Compound; Symmetry; System; Functional; Remark; Result
H at the Σ5 (310)[001] symmetric tilt grain boundary in bcc W; -; one solute atom per 0.79 nm²; RPBE; the same calculation in r2SCAN missed its lab check; impurity segregation energy at the preferred site with respect to an interstitial position in bulk W (negative = exothermic) -1.00 eV
gaseous SbH2(OtBu); -; name: (tert-butoxo)dihydridoantimony; PBE0-D3(BJ)//ωB97X-D3(BJ); "not checked against measurements; the ion is at best metastable"; IE_ad 8.49 eV
α-cristobalite SiO2(101) slab bearing 4.9 single silanols (≡Si-OH) per square nanometer of surface; -; "band of the O-H stretch of weakly hydrogen-bonded OH bonded to Si (the lower in wavenumber of 2 such; one mode per cell) at the reacting site after the step O-Ru(C5H5)* + HCOOH → O-Ru(O2CH)* + CpH (earlier: RuCp2 binds at O-H and loses Cp as CpH), lateral cell size 1.6 nm²"; r2SCAN+rVV10; "such values missed their lab check in r2SCAN+rVV10; the product may have lower forms"; "wave number (harmonic) 3695 1/cm; harmonic vibrational frequency upon H-to-D isotopic substitution 2692 1/cm"
monoclinic hafnium oxide; -; Al-Lu pair (Al(Hf)–Lu(Hf)), charge -1, spin 1/2, about C1 symmetry, nucleus: O with 3 Hf at 2.04 to 2.13 Å, 4.92 Å from the atom with the most spin; PBEsol on HSE06 geometries; this charge is never the stable one; "isotropic hyperfine interaction with the oxygen-17 nucleus -2.04 MHz; ¹⁷O dipolar hyperfine coupling T (A∥ = a_iso + 2T) -3.33 MHz; spin density integrated over the atom's Voronoi cell 0.020 electrons"
amorphous In-Ga-Zn oxide (In:Ga:Zn = 3:2:1); -; "In atom (bonded to 6 O; 2.94 Å from the defect) at interstitial H (charge -1; as H on metal; nearest metals Ga at 1.7 Å, Zn at 1.7 Å, Ga at 2.4 Å, In at 2.9 Å and In at 2.9 Å)"; r2SCAN; "such values missed their lab check, which had only other elements; a learned potential made the glass; usually not the lowest form at this charge"; "indium-115 quadrupolar coupling C_Q 189 MHz; quadrupole asymmetry parameter η 0.13"
hydroxylated wurtzite ZnO(0001), with 5.6 bridging OH per nm²; -; "O atom (in C2H7InNO; bonded to H and In) of the adsorbed product of the step O-In(NMe2)2* + H2O → O-In(NMe2)(OH)* + HNMe2 (earlier: In(NMe2)3 monomer binds at O-H and loses NMe2 as HNMe2), coverage 0.92 per nm²"; PBEsol ΔSCF on r2SCAN+rVV10 geometries; "not checked against measurements; the slab has an unscreened polarization field; the product may have lower forms"; O 1s core-level shift with respect to O bound to 2 H atoms in gaseous H2O -5.73 eV
hydrolytic cleavage of the Si–N bond of Si(NH2)2-NH in the cyclic silicon nitride cluster Si(NH2)2NH(SiH2NH)3 by aqueous acid (H3O⁺); -; explicit solvation by 3 further H2O, 1 mol dm⁻³ etchant, associative mechanism as an alternative to the lowest route found; ωB97M-V/C-PCM//B3LYP-D4; "this method missed its lab check; ωB97M-V's Si-N barriers are far below those from measured etch rates"; ΔG‡ at 25 °C (maximum rise in G from the reactants or any prior minimum) 67.8 kJ/mol
tetragonal rutile tin dioxide; -; Nb-vacancy pair (Nb(Sn)–V(Sn)), charge -2, spin 1/2, about C1 symmetry, nucleus: Sn with 6 O at 1.93 to 2.12 Å, 2.1 Å from the atom with the most spin; PBEsol on HSE06 geometries; -; spin density integrated over the atom's Voronoi cell -0.006 electrons
Ta4N5 (tantalum nitride); I4/m, tetragonal; B diffusing interstitially, ∥ [001] (fastest axis), P_B2H6 = P_H2 = 1 bar, dilute behavior assumed, formation of compound phases excluded; r2SCAN+rVV10 + harmonic transition-state theory on rescaled r2SCAN geometries and vibrations; "not checked against measurements; one hop wasn't confirmed by a DFT saddle, so a barrier may be higher; a lower path may have been missed"; "log₁₀ of the permeability Φ (atoms m⁻¹ s⁻¹) at 100 °C -41.0; log₁₀ of the permeability Φ (atoms m⁻¹ s⁻¹) at 400 °C -10.3; log₁₀ of the permeability Φ (atoms m⁻¹ s⁻¹) at 800 °C 4.0"
complex of VHCl3 with BH2Cl formed when VCl4 and BH3 exchange ligands in the gas phase; -; multiplicity: doublet; ωB97X-D3(BJ); -; "entropy minus the summed entropies of the isolated reactants, all at 1 bar and 298 K -141.3 J/(mol K); V–B distance for the extra bond between the two reactants 2.16 Å; MBO of the extra V–B bond between the two reactants 0.52; V–H distance for the extra bond between the two reactants 1.83 Å; MBO of the extra V–H bond between the two reactants 0.33; total Hirshfeld charge of the reactant 1 fragment 0.03 e"
aqueous cleavage of the Si-O bond of Si-OH at a corner of the cage Si4O6, whose other corners bear H (a cluster model of SiO2) by OH⁻; -; explicit solvation by 3 further H2O, 1 mol dm⁻³ etchant, associative mechanism as an alternative to the lowest route found; ωB97M-V/C-PCM//B3LYP-D4; this method missed its lab check; ΔG‡ at 25 °C (maximum rise in G from the reactants or any prior minimum) 64.1 kJ/mol
Cu_i (intralayer) in free-standing monolayer 1T-PtSe2; -; -; rev-vdW-DF2; "the same atoms are lower as another defect; not checked against measurements"; E^f[D^0] with fcc Cu as the Cu reservoir 2.07 eV
ZrC (zirconium carbide); Fm-3m, cubic; under (001)[110] shear, all other stress components relaxed; r2SCAN; -; "bond distance r_Zr–C (bond with the largest elongation, shear strain 0%) 2.356 Å; bond distance r_Zr–C (bond with the largest elongation, shear strain 1.4%) 2.356 Å; bond distance r_Zr–C (bond with the largest elongation, shear strain 3.5%) 2.358 Å; bond distance r_Zr–C (bond with the largest elongation, shear strain 7%) 2.365 Å; bond distance r_Zr–C (bond with the largest elongation, shear strain 10.5%) 2.376 Å; bond distance r_Zr–C (bond with the largest elongation, shear strain 14%) 2.392 Å"
layer of adsorbed AlF on Al-terminated D0₂₃-ZrAl3(110); -; simulation cell of 1.47 nm² in the surface plane; rev-vdW-DF2; lies above a mixture of thinner and denser layers in rev-vdW-DF2; "work function for an areal density of 2.0 adsorbates per nm² 4.86 eV; average Bader charge per adsorbate at a coverage of 2.0 nm⁻² -0.14 e; work function for an areal density of 4.1 adsorbates per nm² 4.32 eV; average Bader charge per adsorbate at a coverage of 4.1 nm⁻² -0.19 e; work function for an areal density of 6.1 adsorbates per nm² 5.14 eV; work function for an areal density of 8.2 adsorbates per nm² 4.84 eV"
Mg3CdTe4 (magnesium cadmium telluride); P-43m, cubic; interstitial K, chemically ordered alloy, elemental reservoirs (Δμi = 0 for all species); HSE06; "a lower state may be missing; not checked against measurements"; "formation energy (EF = Eg/2) 0.09 eV; thermodynamically stable charge state at EF = E_VBM + Eg/2 1 e; ΔEf(q = +1) with the Fermi energy at the VBM -1.28 eV"
amorphous In-Zn-O with In:Zn = 1:3; -; "Zn atom (bonded to 4 O; 3.77 Å from the defect) at an O vacancy holding two H (charge +2; as one H on metal and a hydroxyl; the missing O was bonded to 4 Zn; nearest metals Zn at 1.9 Å, Zn at 1.9 Å, Zn at 2.1 Å, Zn at 3.2 Å and Zn at 3.4 Å)"; r2SCAN; "such values missed their lab check; a learned potential made the glass; the sign means little, as η is near 1"; "⁶⁷Zn quadrupole coupling constant (C_Q) -10.1 MHz; quadrupole asymmetry parameter η 0.98"
HfZrO4; P-1; interstitial Ta, an ordered alloy; r2SCAN; -; "nearest-neighbour Ta–O distance, charge state 0 2.07 Å; nearest-neighbour Ta–O distance, charge state -1 2.08 Å"
short-circuited Re/wz-Ga0.67Sc0.33N/Re heterostructure with all layers (0001)-oriented; -; thickness: 8 cation planes, alloy ordering: zigzag chains of the minority cation, electrodes: hcp Re strained to the film, domain state: single; PBEsol on r2SCAN+rVV10 geometries; "the same calculation in r2SCAN+rVV10 missed its lab check; an interface reacted; includes any change in the interface's bonding"; change in electron Schottky barrier height on polarization reversal (P away from minus toward the electrode) -0.13 eV
N(CH3)2 ligand loss, Mo((CH3)3CN)2(N(CH3)2)2(ads) → Mo((CH3)3CN)2(N(CH3)2)(ads) + N(CH3)2(ads), on Mo(321) with 5.4 Si atoms/nm² preadsorbed; -; simulation cell of 1.67 nm² in the surface plane; rev-vdW-DF2; this method missed its lab check on clean surfaces' barriers; "barrier height from the adsorbed reactant to the transition state 0.08 eV; ETS relative to the gas-phase reactant -2.81 eV; ETS(covered) − ETS(clean), both relative to the gas phase 1.62 eV"
GaAs (gallium arsenide); -; N-Si pair (N(As)–Si(As)), charge -1, Cs symmetry, local vibrational mode: the highest of 6; r2SCAN; -; harmonic ¹⁴N → ¹⁵N isotope shift for the defect N atom -14.6 1/cm
amorphous In-Ga-Zn oxide (In:Ga:Zn = 2:3:1); -; "O atom (bonded to 2 In and 1 Ga; 3.11 Å from the defect) at interstitial H (charge +1; as a hydroxyl; nearest metals Ga at 2.6 Å, In at 2.7 Å, In at 2.7 Å, Zn at 3.2 Å and Ga at 3.2 Å)"; HSE06 on r2SCAN geometries; "such values missed their lab check; a learned potential made the glass; includes a lasting rearrangement of the glass"; oxygen-17 quadrupolar coupling C_Q 5.48 MHz
aqueous [TiCl2(OH)3(H2O)]²⁻ ion; -; distorted octahedron, spin multiplicity 2; B3LYP-D4/C-PCM with no outer waters; -; "bond distance d(O–H) for the H with the most positive atomic charge 0.975 Å; zero-point vibrational energy 166.3 kJ/mol; coordination number of Ti 6"
rutile TiO2; P42/mnm; Hg on Ti's site, net spin 0 μB at charge +2 and 1 μB at charge +1; HSE06; "one charge is never the lowest (negative U); depends on the cell's size; such barriers missed their lab check, and real ones can be far lower"; "classical electron capture barrier at charge +2 from the configuration coordinate diagram 0.46 eV; non-radiative electron-capture barrier by Marcus theory, starting from charge state +2 0.56 eV"
ZrSiO4 (amorphous); -; one Ne atom, at one cell's bottleneck, in a ring of 2 Zr, 4 Si and 6 O atoms, centred 1.61 Å from the nearest atom of the undisturbed glass, closest contact Ne to O 2.32 Å; rev-vdW-DF2 on r2SCAN+rVV10 geometries; "not checked against measurements; a learned potential made the glass"; "activation energy of permeability (peak of the lowest-barrier path across the glass, gas-phase reference) 1.43 eV; Ea for diffusion (highest transition state on the easiest route through the glass vs. the most stable site) 1.51 eV"
cubic boron arsenide; -; Sb on the B site, charge state +2; r2SCAN + T-matrix; not checked against measurements; lowest phonon resonance frequency (sharp or broad resonance) in the scattering phase shifts 3.1 THz
wurtzite Al0.67Sc0.33N(0001) film sandwiched between two Mo(110) electrodes under short-circuit boundary conditions; -; 8 cation planes thick, ordered alloy with zigzag chains of the rarer cation, bcc Mo strained to fit the film, single domain, with 1/3 O added for each outermost cation at its top interface, at the top electrode; TASK on r2SCAN+rVV10 geometries; "the same calculation in r2SCAN+rVV10 missed its lab check; an interface reacted; includes any change in the interface's bonding"; change in electron Schottky barrier height on polarization reversal (P away from minus toward the electrode) 0.20 eV
amorphous Sc2O3; -; reaction Sc-O + HF → Sc-F + H-O of one molecule with one Sc-O bond, at one 2.11 Å bond picked for a low product, with the attacked Sc bonded to 6 O, and the leaving O to 4 Sc at angles of 101°, 104° and 113° to the bond; r2SCAN on r2SCAN+rVV10 geometries; "the same calculation in r2SCAN+rVV10 missed its lab check on reaction energies; a learned potential made the glass; other bonds change too; the search is unsure in glasses with a metal; the molecule falls apart with no barrier; the attacked bond doesn't fully break"; energy of reaction from the separated gas molecule and glass, negative when energetically favored -1.76 eV
surface reaction TiF4(ads) + Si(ads) → TiF3(ads) + SiF(ads) on Si/Ti-terminated Ti5Si3(0001); -; -; harmonic transition-state theory on RPBE//rev-vdW-DF2; "the program warned about an electronic state; a lower path, on which other bonds change too, may exist"; "log10(kf/s⁻¹) at 200 °C, per site at unit coverages -0.8; log10(kf/s⁻¹) at 300 °C, per site at unit coverages 1.5; log10(kf/s⁻¹) at 400 °C, per site at unit coverages 3.2; log10(k_rev/s⁻¹) at 300 °C, per site at unit coverages -0.8"
reaction Al(N(CH3)2)2(dmap)* → Al(N(CH3)2)2* + dmap* on Al/Cu-terminated η2-CuAl(001) (axes b < c < a); -; dmap: 1-dimethylamino-2-propoxide; rev-vdW-DF2; "this method missed its lab check; the barrier may be too low, as DFT didn't follow the whole path"; "barrier height from the adsorbed reactant to the transition state 1.00 eV; ETS relative to the gas-phase reactant -2.33 eV"
Ag segregated at the Σ9 (114)[1-10] symmetric tilt grain boundary in fcc Rh; -; Γ = 1/1.23 atoms/nm²; RPBE; "only its sign in r2SCAN was checked against measurements; the fracture surfaces are metastable"; ΔW_sep per solute atom (Rice-Wang), as-cleaved solute site, negative for embrittlement 0.03 eV
CuAu-I ordered InGaAs2; P-4m2, tetragonal; Si-H pair (Si(In)–H(i)), In and Ga in alternate (001) planes (the real alloy is mostly random), charge 0, Cs symmetry, local vibrational mode: the highest of 5, mainly a stretch of Si-H; r2SCAN; -; "change in harmonic wavenumber upon deuteration at the defect's H site -546.0 1/cm; ν(H)/ν(D) (harmonic, H → D at the defect) 1.394; harmonic vibrational frequency shift on substituting ³⁰Si for the defect's ²⁸Si -1.9 1/cm"
V_S–N complex near the a-HfO2/1L-WS2 interface; -; distance to interface 1 = 1.5 Å, in 1L-WS2; r2SCAN+rVV10; "one site in one model; not checked against measurements"; "reaction energy for passivation exchanging atoms with gas-phase N2, Fermi level at mid-gap of monolayer WS2, exothermic negative -1.89 eV; passivation reaction energy (negative if exothermic) from NH3, releasing 3/2 H2 (Fermi level at mid-gap of monolayer WS2) -0.89 eV"